DFT results

With r2SCAN on HSE06 geometries, we obtain for substitutional magnesium on the silicon site complexed with substitutional magnesium on the silicon site (Mg_Si–Mg_Si) in 4H-carborundum (4H polytype, q = 0, S = 2, h and k sites of the Si sublattice, near-C1 symmetry) (remark: a state with opposed spins is lower; the ground state is unsure) a combined contribution of all carbon atoms to the net spin magnetisation of 3.70 electrons, a combined contribution of all magnesium atoms to the net spin magnetisation of 0.20 electrons and a combined contribution of all silicon atoms to the net spin magnetisation of 0.10 electrons.

With rev-vdW-DF2, we obtain for the Al(CH3)2Cl* → Al(CH3)2* + Cl* step on Al/Sc-terminated Al3Sc(111) carrying 2.5 preadsorbed N,N'-dimethylacetamidinate (Me-amd) ligands per nm² (2.03 nm² cell, Me-amd: N,N'-dimethylacetamidinate) a breaking Al-Cl bond distance at the TS of 2.92 Å, a modulus of the imaginary harmonic frequency of the transition structure on a rigid slab of 54 1/cm, a net Bader charge on the adsorbate in the activated complex of -0.42 e and a ZPE correction to the forward barrier of 0.00 eV.

With r2SCAN molecular dynamics, we obtain for the recoil ejection of O from the surface of initially bare cubic TaN(100), then modified (N replaced by O: 7.8 per nm²) (9.367 eV O recoil perpendicular to and away from the surface, outermost site, 2 O–Ta surface bonds, cell area 0.77 nm², 0 K, one run) a ΔE_pot(t = 5.24 fs) of 1.88 eV, a ΔE_pot(t = 11.57 fs) of 5.08 eV, a ΔE_pot(t = 20.23 fs) of 6.94 eV, a ΔE_pot(t = 29.6 fs) of 7.82 eV, a ΔE_pot(t = 44.1 fs) of 8.37 eV and a ΔE_pot(t = 60.89 fs) of 8.57 eV.

With DFT-r2SCAN, we obtain for an O atom (bonded to 2 In and 1 Zn; 3.74 Å from the defect) at an O vacancy with one H 2.9 Å away (charge -1; as H on metal; the missing O was bonded to 1 In and 2 Ga; the metals nearest to the vacant site are Ga at 1.4 Å, Ga at 1.6 Å, In at 2.2 Å, Ga at 2.8 Å and Ga at 3.5 Å) in amorphous In-Ga-Zn oxide (In:Ga:Zn = 2:3:1) (remark: not checked against measurements; a learned potential made the glass; metals trap two of the electrons, and in HSE06 such forms are almost never as stable as charge +1; without the cell's charged background, about 0.2 eV higher per unit of positive charge; with the core hole its sign may differ) an initial-state oxygen 1s core-electron binding energy minus its mean value in the film without defects of -0.72 eV and a ΔEB(O 1s, initial state) with respect to the same site in the defect-free cell of -0.05 eV.